{"formula": "TiNbTe4", "sg": "P2/m", "xc": "r2SCAN+rVV10", "exfoliation energy per unit area [meV/Å²]": 23.6, "exfoliation energy per atom [meV per atom]": 95, "Fermi-level DOS of the isolated layer [per eV per atom]": 0.56, "monolayer work function [eV]": 4.76, "layer thickness d (between outermost atomic centres) [Å]": 3.56}